Crystal, Symmetry, System, Functional, Remark, Result
Ru2B3, P6_3/mmc, "gallium substituting for ruthenium, 25% Ga", HSE06, -, D(E) averaged from about 0.4 eV below to about 0.4 eV above E_F 0.324 states/eV per atom
ilmenite-type magnesium metagermanate, R-3, "indium substituting for magnesium, 1 in 8", rev-vdW-DF2, doubtful: it includes the strain energy of another functional's geometry, energy of substitution 4.67 eV
MnMgF4, C2/c, "(110) facet, 9.2 Å film", PET-OMat-S (machine-learned potential), -, surface energy 0.54 J m⁻²
ZrPtIn, F-43m, "Co substituting for Pt, 1 in 8", SevenNet-l3i5 (machine-learned potential), -, energy of substitution 1.86 eV
ordered In0.75Al0.25P0.75As0.25, R3m, "germanium substituting for arsenic (next to 4 In), 1 in 6", r2SCAN, -, lattice constant a 4.125 Å; c-axis lattice parameter 81.48 Å; avg. dopant–NN distance (4 neighbors) 2.585 Å; atomic volume change ΔΩ/Ω_0 0.017 %
MgTi4SnC2, P-6m2, "Pb substituting for Sn, 1 in 4", SCAN+rVV10, -, D(E) averaged from about 0.4 eV below to about 0.4 eV above E_F 0.530 states/eV per atom
Al4Cu, I4/mmm, "neutral aluminum on the copper site, 25-atom cell, Al-rich", r2SCAN, -, E_f 0.42 eV
Ti2Hf3Sc3N8, R-3m, -, r2SCAN, -, calculated band gap 0.00 eV
Hf3TaNb3C7, Cm, "neutral C vacancy (site 7 of 7), 42-atom cell, from the pure elements", rVV10, doubtful: it includes the strain energy of another functional's geometry, E_f -0.02 eV
Zr3ScY2N6, C2/m, "(010) facet, 4.9 Å film", HISS+SOC, -, D(E) averaged from about 0.2 eV below to about 0.2 eV above E_F 0.308 states/eV per atom
Mn3NbHf2, P4/mmm, -, r2SCAN, -, lattice constant a 3.124 Å; c-axis lattice parameter 9.564 Å; ρ 10.94 g/cm^3; avg. NN distance r_NN 2.702 Å; mean Hf–neighbor distance (14 nearest neighbors) 2.932 Å
Ir2Ca3B, C2/c, "(100) facet, 9.0 Å film", r2SCAN+SOC, -, work function Φ 3.07 eV
LaRuSn, C2/m, -, r2SCAN+SOC, -, D(E) averaged from about 0.2 eV below to about 0.2 eV above E_F 0.398 states/eV per atom
InY2P, R-3m, "neutral yttrium on the indium site, 28-atom cell", LDA, -, D(E) averaged from about 0.4 eV below to about 0.4 eV above E_F 0.652 states/eV per atom
ordered BaPd3Ga0.5Al0.5, R-3, "(11-20) facet, 10.0 Å film", PET-OMat-S (machine-learned potential), -, surface energy 0.87 J m⁻²
SnZr4C2Sb, P-6m2, "neutral zirconium vacancy defect (site 1 of 2), 32-atom cell, from the pure elements", vdW-DF2, doubtful: it includes the strain energy of another functional's geometry, E_f 2.50 eV